Simulation summary

- CoBeSi (Fdd2): r²SCAN average volume per atom 9.7 Å^3/atom
- MnAl3O6 (P1): r2SCAN+U (remark: the magnetic order is undecided) maximum local magnetic moment 3.33 Bohr magnetons, saturation magnetic polarisation Js 0.52 T, ferromagnetic stabilization energy relative to the lowest competing magnetic order 0.0 meV per magnetic atom
- copper disulphide (CuS2) (Pnnm): r2SCAN+rVV10 crystallographic density Dx 4.38 g cm⁻³, ΔE vs. competing phases -20 meV per atom, crystal binding energy relative to isolated atoms 3.64 eV per atom, DOS(EF) 0.41 per eV per atom [experiment: CuS2 (pyrite type, Pa-3): density 4.24 g/cm³]
- Ag2LuBiS4 (R-3m): r2SCAN+rVV10 formation energy per atom -0.91 eV per atom